Calculations on As4Ga4SZn in R3m, no. 160 (temp. 600 K) with r2SCAN meta-GGA yield a median mean free path of heat-carrying phonons of 85 nm, a median heat-carrier speed of 2.6 km/s and a median relaxation time of heat-carrying phonons of 32 ps.
Calculations on Ba3O5Sc2Te in P4/mmm, no. 123 (temp. 600 K) with r2SCAN meta-GGA yield a median mean free path of heat-carrying phonons of 6.3 nm, a median heat-carrier speed of 2.5 km/s and a median relaxation time of heat-carrying phonons of 3.8 ps.
Calculations on BaSr5Te6 in C2/m, no. 12 (temp. 300 K) with r²SCAN+rVV10 yield a median mean free path of heat-carrying phonons of 31 nm, a median heat-carrier speed of 1.7 km/s and a median relaxation time of heat-carrying phonons of 16 ps.
With r²SCAN+U, we obtain for Cu2Mn3NiO8 in R-3m, no. 166 (temp. 300 K) a median mean free path of heat-carrying phonons of 25 nm, a median heat-carrier speed of 3.0 km/s and a median relaxation time of heat-carrying phonons of 6.5 ps.
With r2SCAN meta-GGA, we obtain for SrLaMgRuO6 in Pc (at 600 K) a median mean free path of heat-carrying phonons of 22 nm, a median heat-carrier speed of 3.2 km/s and a median relaxation time of heat-carrying phonons of 5.6 ps.
With r2SCAN meta-GGA, we obtain for Ba2NdO6Ru in C2/m, no. 12 (temp. 300 K) a median mean free path of heat-carrying phonons of 2.7 nm, a median heat-carrier speed of 2.1 km/s and a median relaxation time of heat-carrying phonons of 1.6 ps.
With r2SCAN meta-GGA, we obtain for GeIn3O6 in Cmc2_1, no. 36 (temp. 300 K) a median mean free path of heat-carrying phonons of 30 nm, a median heat-carrier speed of 2.5 km/s and a median relaxation time of heat-carrying phonons of 9.9 ps.
Calculations on AgAsO6V in C2/c, no. 15 (temp. 300 K) with r2SCAN meta-GGA yield a median mean free path of heat-carrying phonons of 32 nm, a median heat-carrier speed of 2.8 km/s and a median relaxation time of heat-carrying phonons of 12 ps.
Calculations on FeGe(BO3)2 in P-1 (at 600 K) with r²SCAN+U yield a median mean free path of heat-carrying phonons of 17 nm, a median heat-carrier speed of 4.3 km/s and a median relaxation time of heat-carrying phonons of 3.7 ps.
Calculations on Ba2CrNbO6 in P63/mmc (at 600 K) with r²SCAN+U yield a median mean free path of heat-carrying phonons of 34 nm, a median heat-carrier speed of 3.2 km/s and a median relaxation time of heat-carrying phonons of 6.9 ps.
With r²SCAN+U, we obtain for LaMnO6SrTa in Pc, no. 7 (temp. 300 K) a median mean free path of heat-carrying phonons of 39 nm, a median heat-carrier speed of 2.8 km/s and a median relaxation time of heat-carrying phonons of 11 ps.
With r²SCAN+rVV10, we obtain for lanthanum oxyiodide (LaOI) in P4/nmm, no. 129 (temp. 600 K) a median mean free path of heat-carrying phonons of 15 nm, a median heat-carrier speed of 2.2 km/s and a median relaxation time of heat-carrying phonons of 6.9 ps.